DFT results

[HISS] polar orthorhombic hafnium oxide (Pca2_1), O vacancy defect (v_O), 4-coordinate O site, mean O–Hf bond length 2.18 Å, spin-only moments 0 μB (charge 0) and 1 μB (charge -1) (remark: such values missed their lab check): vertical emission energy for radiative electron capture at charge state 0 = 0.06 eV, vertical optical ionization energy, electron to the conduction band, initial charge state -1 = 1.84 eV, photon energy of vertical emission on hole capture at charge -1, if radiative = 5.13 eV, vertical absorption energy for exciting a valence band electron to the defect at charge 0 = 6.91 eV